Cd2S2TeZn(11-20) (No. 156), 8.3 Å film
functional: HSE03+SOC
IP: 5.7 eV